DFT results

Crystal & Symmetry & Method & ΔEf [eV atom⁻¹] \\
\hline
Ba2Zn3GaGe4 & No. 115 & r2SCAN & -0.4 \\
Ti2NiPdCu2Ga2 & No. 115 & r2SCAN & -0.5 \\
CsLiMoF6 & No. 5 & r²SCAN+U & -3.0 \\
Cs2SBr6 & No. 225 & r²SCAN+rVV10 & -1.0 \\
Zr2(PO4)2(SeO4) & Cc & r2SCAN & -2.5 \\
CsPBr3 & No. 2 & r²SCAN+rVV10 & -1.0 \\
K2Fe2O(BO3)2 & No. 150 & r²SCAN+U & -2.2 \\
La5V3O7Se6 & No. 59 & r2SCAN & -2.7 \\